First-principles data

Compound	Space group	Method	Elastic Debye temperature [K]
Cu3Sc2InO6	C2/m, monoclinic	DFT (r2SCAN)	412.2
Ag2PdSnF8	P-1	DFT (PBEsol)	165.4
BaSr2PbO5	P-42m, tetragonal	MACE-MPA-0 (machine-learned potential)	202.4
Sn2AsTe	R-3m, rhombohedral	DFT (PBEsol)	162.9
Ba3Pd2Cu2	C2/m	DFT (PBEsol)	176.2
Ca3PClI2	P4/mmm, tetragonal	PBEsol+D3(BJ)	285.4
MoZnInF6	P312	DFT (PBEsol)	211.9
Cs2Pb2IBr5	Cm, monoclinic	DFT (r2SCAN)	115.3
SrLa3Ag2Zn2	Cm	PET-MAD-S 1.6 (machine-learned potential)	154.9
VGeO4	I41md	PET-OMat-S (machine-learned potential)	734.6
TaCuZn2	Cmmm, orthorhombic	DFT (PBEsol)	340.0
Cs2Cu2Cd2SeS3	Cm, monoclinic	DFT (r2SCAN)	152.6
TiRhPtAu	I-4m2, tetragonal	DFT (PBEsol)	329.6
Cd2Ge2PBi3	C2, monoclinic	PET-OMat-S (machine-learned potential)	145.5
Ag4Hg2SeSI4	Cm, monoclinic	DFT (r2SCAN)	103.7
ZnPb3S4	Pm-3m, cubic	DFT (PBEsol)	249.3